Computed values

crystal, symmetry, case, theory, result
SrMoF6, R-3m, -, r2SCAN+rVV10, magnetization M 0.25 μB/atom
Ba3SnO5, P-43m, with the lattice vectors of Ba3GeO5, PBEsol, polycrystalline shear modulus in the Voigt-Reuss-Hill approximation 18.66 GPa; Hill-averaged Young's modulus 52.61 GPa; elastic stiffness constant C11 112.5 GPa; elastic stiffness constant C12 89.95 GPa; elastic stiffness constant C44 26.19 GPa
UIrGa5, P4/mmm, -, PBEsol, lowest ω_opt(Γ) (< 0 if imaginary) 102.6 1/cm
Ni6InO8, Fm-3m, -, MACE-MPA-0 (machine-learned potential), longitudinal wave velocity of the polycrystalline aggregate 4.871 km/s; transverse elastic wave velocity in the polycrystal 2.196 km/s; Debye temperature ΘD from the average sound velocity 311.6 K